DFT results

formula	theory	work per unit area to separate the interface into two free surfaces [J m-2]	minimum atom–atom distance between film and substrate [Å]	dipole-induced potential shift at the interface [eV]
Ca₂Si (001)/SrSi₆N₈ (010) stack	r2SCAN+rVV10	1.89	2.22	-1.73
CaF₂ (111)/ScAl₃N₄ (010) [wurtzite (11-20)] stack	r2SCAN+rVV10	1.01	1.77	-0.684